First-principles data

Formula	Case	Theory	Surface formation energy [J m⁻²]
γ-CuBr	(100) face	r2SCAN+rVV10	0.2